{"compound": "B2H6 adsorbed on hydroxylated bixbyite In2O3(111), with 3.4 bridging OH per nm²", "system": "coverage 0.56 per nm², reacted: split into 2 × BH2 (on O) and H2 (unbound), 4 B-H bonds opened and 1 H-H bond formed", "method": "r2SCAN+rVV10", "remark": "not checked against measurements; electrons probably enter the slab's conduction band, so it's sensitive to the cell and method; other products may be lower", "energy of reactive adsorption from the gas phase, negative for exothermic adsorption [eV]": -0.95}
{"compound": "EtSH adsorbed on GaAs(110), with one OH on each top Ga and one H on each top As", "system": "coverage 0.74 per nm², reacted: split into C2H5S (on Ga) and H (on O), 1 S-H bond opened", "method": "HSE06-D3//r2SCAN+rVV10", "remark": "not checked against measurements; the surface is metastable, as it has a lower form; other products may be lower", "energy of reactive adsorption from the gas phase, negative for exothermic adsorption [eV]": -0.71}
{"compound": "WOCl4 on clean CoSi2(111) with a Si-Co-Si trilayer termination", "system": "coverage 0.91 per nm², reacted: split into WOCl2 (on Co and Si), Cl (on Si) and Cl (on Co and Si), 2 W-Cl bonds opened", "method": "r2SCAN+rVV10", "remark": "not checked against measurements; other products may be lower", "energy of reactive adsorption from the gas phase, negative for exothermic adsorption [eV]": -3.91}
{"compound": "H2O2 on an otherwise clean Cu(100) surface", "system": "coverage 0.99 per nm², reacted: split into 2 × OH (on Cu), 1 O-O bond opened", "method": "RPBE", "remark": "the same calculation in r2SCAN+rVV10 missed its lab check; other products may be lower", "energy of reactive adsorption from the gas phase, negative for exothermic adsorption [eV]": -3.10}